Calculated properties

Within DD-r2SCANH with spin-orbit coupling, trigonal Sr3Al2O3(BO3)2 (P-3m1) is found to have a DD-r²SCANH Eg(min. direct) − Eg(fundamental) of 0.07 eV. Within DD-r2SCANH with spin-orbit coupling, Y2Mg2B2N5Cl (R-3m) is found to have a DD-r²SCANH Eg(min. direct) − Eg(fundamental) of 0.49 eV. rhombohedral ordered Ga0.5Al0.5F3 (R-3) was studied in DD-r2SCANH with spin-orbit coupling, where its DD-r²SCANH Eg(min. direct) − Eg(fundamental) equals 0.00 eV. Within DD-r2SCANH with spin-orbit coupling, rhombohedral Ca2PbZrO6 (R-3) is found to have a DD-r²SCANH Eg(min. direct) − Eg(fundamental) of 0.11 eV. rhombohedral Rb2Ti(IO3)6 (R-3) was studied in DD-r2SCANH with spin-orbit coupling, where its DD-r²SCANH Eg(min. direct) − Eg(fundamental) equals 0.18 eV. HgInGaSnP4 (I-4) was studied in DD-r2SCANH with spin-orbit coupling, where its DD-r²SCANH Eg(min. direct) − Eg(fundamental) equals 0.00 eV. Within DD-r2SCANH with spin-orbit coupling, orthorhombic ordered Mg0.5Zn0.5O (Cmmm) is found to have a DD-r²SCANH Eg(min. direct) − Eg(fundamental) of 0.00 eV. triclinic Al3NbO4(PO4)2 (P-1) was studied in DD-r2SCANH with spin-orbit coupling, where its DD-r²SCANH Eg(min. direct) − Eg(fundamental) equals 0.00 eV. monoclinic LaCuS2 (P2_1/c) was studied in DD-r2SCANH with spin-orbit coupling, where its DD-r²SCANH Eg(min. direct) − Eg(fundamental) equals 0.00 eV. Within DD-r2SCANH, monoclinic Ca4H5(NH)(NH2) (Cm) is found to have a DD-r²SCANH Eg(min. direct) − Eg(fundamental) of 1.35 eV. orthorhombic Na3AuO2 (Ibam) was studied in DD-r2SCANH with spin-orbit coupling, where its DD-r²SCANH Eg(min. direct) − Eg(fundamental) equals 0.15 eV. Ga5Al3GeO14 (Cm) was studied in DD-r2SCANH with spin-orbit coupling, where its DD-r²SCANH Eg(min. direct) − Eg(fundamental) equals 0.06 eV. monoclinic TlGa2(BO3)3 (Cc) was studied in DD-r2SCANH with spin-orbit coupling, where its DD-r²SCANH Eg(min. direct) − Eg(fundamental) equals 0.00 eV. monoclinic Lu4MgAl6O16 (C2/m) was studied in DD-r2SCANH with spin-orbit coupling, where its DD-r²SCANH Eg(min. direct) − Eg(fundamental) equals 0.05 eV. orthorhombic NaGeB3 (Cmcm) was studied in DD-r2SCANH with spin-orbit coupling, where its DD-r²SCANH Eg(min. direct) − Eg(fundamental) equals 0.00 eV. Within DD-r2SCANH with spin-orbit coupling, triclinic SrNb3F9 (P-1) is found to have a DD-r²SCANH Eg(min. direct) − Eg(fundamental) of 0.00 eV.